| Formula | Symmetry | Case | Functional | Remark | Result |
|---|---|---|---|---|---|
| initially bare Al(110), after adsorbing 13.3 S per nm² | - | removal of one surface atom as Al(g), 0.90 nm² cell | r²SCAN+rVV10 | not checked against measurements; a rebuilt layer, which a real surface needn't reach; an upper bound | removal energy (at the easiest site found, with any ligands taken from the surface) 4.50 eV |
| MgIn<sub>3</sub> | Pm-3m, No. 221 | - | r²SCAN with spin–orbit coupling | not checked against measurements | electron-phonon coupling constant λ 0.581; transport electron-phonon coupling constant λ_tr 0.527; logarithmic average phonon energy ω_log 7.60 meV |
| Si(001)-(2×1) with all other surface sites capped by H | - | reaction PH2C(CH3)3(g) → PHC(CH3)3* + H* (dissociative adsorption) at the two atoms of one dimer (bare Si and bare Si), 2.36 nm² supercell | HSE06-D3(BJ)//r²SCAN+rVV10 | not checked against measurements | adsorption energy before reaction (negative if bound) -1.83 eV; reaction energy (from the separated reactants to the product) -2.73 eV |
| gas-phase dissociative electron attachment e⁻ + Si(iBu)Cl2 → SiCl2⁻ + iBu | - | - | ωB97M-V//ωB97X-D3(BJ) | not checked against measurements | thermochemical threshold energy at 0 K 0.74 eV |
| gas-phase dissociation Ni(acac) → Ni + acac | - | acac: acetylacetonato | B2GP-PLYP-D3(BJ)//ωB97X-D3(BJ) | not checked against measurements | bond dissociation energy at 0 K 4.17 eV |
| bare monoclinic HfO2(001) | - | ordered monolayer of the amine C4H11N (R-NH2 → RNH2*, R = butyl), 3.79 molecules per nm², 1 per cell | r²SCAN+rVV10 on rev-vdW-DF2 geometries | this kind of calculation missed its lab check; such changes were mostly too negative | change in work function on coating (the step in the vacuum level, with no band bending) -2.54 eV |
| SiF2 adsorbed on hydroxylated α-Al2O3(0001), with 15.3 bridging OH per nm² | - | coverage 0.73 per nm², intact | r²SCAN+rVV10 | not checked against measurements | adsorption energy (negative if bound) -1.52 eV |
| SiO<sub>2</sub>/Si(110) interface | - | Si atom (bonded to 3 O at 1.60 to 1.65 Å and 1 Si at 2.31 Å; 1.3 Å from the defect's centre; 2.1 Å into the amorphous SiO2 from the interface) at an O vacancy (charge 0; 2.5 Å into the amorphous SiO2 from the interface) in a stack | PBEsol ΔSCF on HSE06 geometries | atoms' shifts narrowly missed their lab check; one small model of the interface; the frozen core made Si's shifts 12% too large in test molecules; includes this model's interface dipole | core-level Si 2p binding-energy shift (relative to the mean line inside the Si without the defect) 2.33 eV; initial-state part of the Si 2p shift (relative to the mean line inside the Si without the defect) 0.72 eV; final-state (screening) part of the Si 2p shift (relative to the mean line inside the Si without the defect) 1.61 eV |